Within r2SCAN+U, MgV4O10 in P-1, no. 2 (300 K) is found to have a median mean free path of heat carriers of 49 nm, a median heat-carrier speed of 3.5 km s⁻¹ and a median lifetime of heat-carrying phonons of 12 ps.

Within r2SCAN+U, ZnInMoO4 in Imma (at 300 K) is found to have a median mean free path of heat carriers of 180 nm, a median heat-carrier speed of 2.9 km s⁻¹ and a median lifetime of heat-carrying phonons of 52 ps.